Simulation summary

According to PET-OMAD-S (machine-learned potential), an atomically thin sheet of ordered Hf0.75Zr0.25S0.5SeTe0.5 has an alloy formation energy referenced to the corresponding Hf2SSe2Te and Zr2SSe2Te sheets of 0.195 meV per atom.
At the r²SCAN level, an atomically thin sheet of ordered Hf0.25Zr0.75S0.5SeTe0.5 shows an alloy formation energy referenced to the corresponding Hf2SSe2Te and Zr2SSe2Te sheets of -0.045 meV per atom.